initially bare TiN(100), with N replaced by O at 1.4 per nm², recoil ejection of O from the surface, O recoil perpendicular to and away from the surface, site 0.14 Å below the outermost atom, 5 O–Ti surface bonds, cell area 0.71 nm², 0 K
functional: r2SCAN molecular dynamics
remark: not checked against measurements
threshold recoil energy Eth: 8.92 eV
threshold recoil energy divided by the unrelaxed removal energy: 1.12

H interstitial in amorphous In-W-Zn-O (In:W:Zn = 3:1:2), number of atoms: 155, sample index: 6
functional: DD-PBE0
remark: a learned potential made the glass; not checked against measurements
+1/-1 charge-state transition level measured downward from the CBM (each charge at its preferred site, non-hydride configurations excluded at -1): 0.19 eV
energy separation EC − ET for the +1/-1 transition between the lowest-energy sites of the two charge states: 0.64 eV

reaction Mo((CH3)3CN)2(N(CH3)2)2* → Mo(CH3C(CH2)(CH3)N)((CH3)3CN)(N(CH3)2)2* + H* on Mo(321) precovered with 3.0 N(CH3)2 per nm², A = 1.67 nm²
functional: r2SCAN+rVV10//rev-vdW-DF2
remark: the same calculation in rev-vdW-DF2 missed its lab check on clean surfaces' barriers; it binds differently on the clean surface; the top lies below the separated reactants or products
transition-state destabilization relative to the clean surface, both energies referenced to the gas (positive = less stable): 3.93 eV

polar orthorhombic (Pca21) Hf₀.₅Zr₀.₅O₂ with Ho on 12.5% of the cation sites and compensating vacancies on 3.12% of the O sites, zero stress, one Hf₁₄Zr₁₄Ho₄O₆₂ SQS supercell, coherent switching, oxygen moving across the cation planes, Pbcm pathway
functional: DFT (r2SCAN)
remark: the same calculation in r2SCAN+rVV10 missed its lab check; real films switch at far lower fields
intrinsic switching field from the maximum slope of the energy path, forward: 22.5 MV/cm
intrinsic coercive field from the maximum slope of the switching path, backward: 29.8 MV/cm

amorphous mixed oxide of indium, gallium and zinc in the atomic proportions 3:1:1, O atom (bonded to 4 In; 3.84 Å from the defect) at an O vacancy (charge 0; the missing O was bonded to 3 In and 1 Zn; nearest metals In at 1.8 Å, In at 2.1 Å, Zn at 2.4 Å, In at 2.4 Å and Ga at 2.9 Å)
functional: HSE06 on r2SCAN geometries
remark: such values missed their lab check; a learned potential made the glass; the sign means little, as η is near 1
NQCC C_Q for ¹⁷O: 1.85 MHz

GeS₂ (amorphous), reaction Ge-S + H2 → Ge-H + H-S of one molecule with one Ge-S bond, at one 2.14 Å Ge–S bond picked for a low product, with the attacked Ge bonded to 3 S, and the leaving S to 2 Ge at 104° to the bond, before the molecule arrives
functional: r2SCAN+rVV10
remark: a learned potential made the glass
Bader effective charge of the Ge being attacked: 1.31 e
net Bader charge on the departing S: -0.64 e

Ru(10-10) with 6.5 Cl per nm² on its terrace, etch step *RuO2Cl + *Cl → RuO2Cl2(g) (the Ru is an adatom, and takes Cl from the terrace), 0.92 nm² cell
functional: RPBE//r2SCAN+rVV10
remark: not checked against measurements; its electronic state is in doubt; r2SCAN+rVV10's magnetism here may be an artefact
ΔEr for forming the separated products: 2.95 eV
energy of reaction forming the adsorbed product, lowest-energy structure found: 0.29 eV
desorption energy of the gas-phase product from its most stable adsorbed configuration found: 2.66 eV

gaseous InMe2(SMe), name: (methanethiolato)dimethylindium
functional: binary-encounter-Bethe (BEB) theory on G0W0 levels//ωB97X-D3(BJ)
remark: not checked against measurements
Maxwellian-averaged ionization rate coefficient at an electron temperature of 2 eV: 8.1e-16 m³/s
Maxwellian-averaged ionization rate coefficient at an electron temperature of 3 eV: 5.5e-15 m³/s
Maxwellian-averaged ionization rate coefficient at an electron temperature of 5 eV: 3.1e-14 m³/s
Maxwellian-averaged ionization rate coefficient at an electron temperature of 10 eV: 1.4e-13 m³/s

V_O + H near the interface of a-HfO₂ on a-Al₂O₃, 5.0 Å from interface 1 on the amorphous Al₂O₃ side
functional: HISS
remark: one site in one model; includes a wider rearrangement of the stack; an unsure charge correction; not checked against measurements
energy required to remove the H atom to a free neutral atom at fixed defect charge +1: 3.56 eV

bare monoclinic HfO2(001), C atom (bonded to 3 H and C, and to Hf of the surface; one of 2 alike) of intact adsorbed ZnEt2, coverage 0.95 per nm²
functional: r2SCAN ΔSCF on r2SCAN+rVV10 geometries
remark: its lab check passed, but had no case like this; the surface is metastable, as it has a lower form
C 1s BE (vs. E_vac of the adsorbate-free surface, one-point calibration to experiment): 290.59 eV

clean Si(001)-2×1, band of the Si-Ge stretch of GeH2 bonded to C and Si (mixed with the motion of the slab's own bonds; rock of GeH2 bonded to C and Si; one mode per cell) at the reacting site after the step GeH3CH3(g) → GeH2CH3* + H* (at the two atoms of one dimer (bare Si and bare Si)), 2.4 nm² cell
functional: DFT (PBEsol)
remark: not checked against measurements; the product may have lower forms; less sure, as it couples to atoms that were held
infrared band strength per cell for out-of-plane polarisation: 0.1 km/mol

orthorhombic molybdenum hemicarbide (Mo₂C) (Pbcn, orthorhombic), bismuth incorporated on the carbon sublattice (Bi_C)
functional: DFT (r2SCAN)
remark: not checked against measurements
dissolution energy of Bi with bulk Bi and diamond as reference states: 8.93 eV

rock salt Al0.75Sc0.25N with Mg on 2.08% of the cation sites and Si on 2.08% of the cation sites, stress-free, one quasi-random Al34Sc12SiMgN48 cell
functional: r2SCAN+rVV10
remark: not checked against measurements
unit-cell dimension a: 4.171 Å

Al₂O₃ film on the GaN(0001) substrate, added F atom (bonded to 2 Ga at 2.06 to 2.16 Å with an angle of 121°; 1.3 Å into the GaN from the interface at the Ga face (0001) of GaN) at an N vacancy with added F (charge +2; 1.3 Å into the GaN from the interface at the Ga face (0001) of GaN) in a stack
functional: HSE06 ΔSCF
remark: atoms' shifts narrowly missed their lab check; one small model of the interface; the glass has partly ordered
F 1s core-level energy below the GaN valence band maximum, with one-point calibration to experiment: 685.27 eV

CH2CCHC adsorbed on Al/Cu-terminated θ-CuAl2(101)
functional: RPBE//rev-vdW-DF2
remark: the same calculation in rev-vdW-DF2 missed its lab check
energy of formation from CH₄(g) and H₂(g): 6.86 eV

SiGe (F-43m) with O on 3.12% of the Si sites (7.3×10²⁰ cm⁻³), ordered alloy, periodic array of neutral dopants, at the undoped r2SCAN lattice, site symmetry 3m, no spin-orbit coupling
functional: HSE06 on r2SCAN geometries
remark: not checked against measurements; another form is close in energy, and other methods may prefer it
theoretical average in-gap impurity band energy relative to the VBM: 1.04 eV
theoretical lower edge of the in-gap impurity band relative to the VBM: 0.58 eV
theoretical E_max(in-gap impurity band) − Ev: 1.19 eV
fractional occupancy f of the in-gap impurity band: 0.0 %
weight of the in-gap impurity states on the O site: 5 %
proportion of the impurity-induced gap states on the oxygen atom's nearest neighbours: 44 %